{"compound": "GeNb2Te4", "space_group": "P21/c, no. 14", "system": "Sb_Te, on the 4e position, fractional coordinates 0.06, 0.01, 0.38", "method": "r2SCAN+rVV10 with HSE06 band edges", "acceptor level (0/1−) above Ev [eV]": 0.03, "acceptor level (0/1−) below Ec [eV]": 0.21}